{"compound": "CsMo(SO4)2", "space_group": "P-3", "method": "r2SCAN+U", "gap slope with pressure [meV/GPa]": 13.9, "calculated gap slope with log volume [eV]": -0.37, "calculated least direct gap slope with log volume [eV]": -1.40, "log moment slope with log volume": 0.00, "hydrostatic bulk modulus [GPa]": 26.5}
{"compound": "Ca2CuO2F2", "space_group": "I4/mmm", "method": "r²SCAN", "gap slope with pressure [meV/GPa]": -0.3, "calculated gap slope with log volume [eV]": 0.03, "calculated least direct gap slope with log volume [eV]": -0.31, "log moment slope with log volume": 0.20, "hydrostatic bulk modulus [GPa]": 112}
{"compound": "Ba2HoTaO6", "space_group": "Fm-3m", "method": "r²SCAN", "remark": "4f levels left out", "gap slope with pressure [meV/GPa]": 14.0, "calculated gap slope with log volume [eV]": -2.18, "calculated least direct gap slope with log volume [eV]": -2.18, "hydrostatic bulk modulus [GPa]": 156}
{"compound": "ZnMn2GeO6", "space_group": "R3", "method": "r2SCAN+U", "gap slope with pressure [meV/GPa]": -8.8, "calculated gap slope with log volume [eV]": 1.53, "calculated least direct gap slope with log volume [eV]": 1.70, "log moment slope with log volume": 0.18, "hydrostatic bulk modulus [GPa]": 174}
{"compound": "HfTe3O8", "space_group": "Ia-3", "method": "r²SCAN", "gap slope with pressure [meV/GPa]": -8.7, "calculated gap slope with log volume [eV]": 0.28, "calculated least direct gap slope with log volume [eV]": 0.28, "hydrostatic bulk modulus [GPa]": 32.6}
{"compound": "BaMg2Sb2", "space_group": "I4/mmm", "method": "r2SCAN+rVV10", "gap slope with pressure [meV/GPa]": -59.6, "calculated gap slope with log volume [eV]": 2.26, "calculated least direct gap slope with log volume [eV]": 2.81, "hydrostatic bulk modulus [GPa]": 38.0}
{"compound": "Bi6SnTe10", "space_group": "R-3m", "method": "r2SCAN+rVV10", "gap slope with pressure [meV/GPa]": -112, "calculated gap slope with log volume [eV]": 3.26, "calculated least direct gap slope with log volume [eV]": 3.26, "hydrostatic bulk modulus [GPa]": 29.2}
{"compound": "Sr2TaN3", "space_group": "Cmc2_1", "method": "r²SCAN", "gap slope with pressure [meV/GPa]": 42.0, "calculated gap slope with log volume [eV]": -3.71, "calculated least direct gap slope with log volume [eV]": -2.92, "hydrostatic bulk modulus [GPa]": 88.3}
{"compound": "C13H13FN2OS", "space_group": "P-1", "method": "r2SCAN+rVV10", "gap slope with pressure [meV/GPa]": -155, "calculated gap slope with log volume [eV]": 1.56, "calculated least direct gap slope with log volume [eV]": 1.28, "hydrostatic bulk modulus [GPa]": 10.1}
{"compound": "C5H5BBrF4N", "space_group": "C2/c", "method": "r2SCAN+rVV10", "gap slope with pressure [meV/GPa]": 24.5, "calculated gap slope with log volume [eV]": -0.38, "calculated least direct gap slope with log volume [eV]": -0.41, "hydrostatic bulk modulus [GPa]": 15.6}
{"compound": "ordered Hg0.5Zn0.5S", "space_group": "Pmn2_1", "method": "r²SCAN", "gap slope with pressure [meV/GPa]": 34.3, "calculated gap slope with log volume [eV]": -2.28, "calculated least direct gap slope with log volume [eV]": -2.28, "hydrostatic bulk modulus [GPa]": 66.5}
{"compound": "rock-salt CdO", "method": "r²SCAN", "gap slope with pressure [meV/GPa]": 14.3, "calculated gap slope with log volume [eV]": -2.13, "calculated least direct gap slope with log volume [eV]": -6.16, "hydrostatic bulk modulus [GPa]": 149, "experiment": "bulk modulus 140 GPa"}